[PET-MAD-S 1.6 (machine-learned potential)] C2ClFLa2P4 in Pm (remark: doubtful: it relaxed to a cell whose proportions differ from the given one's by over 8%; without LO-TO splitting): highest zone-center phonon = 1319 cm⁻¹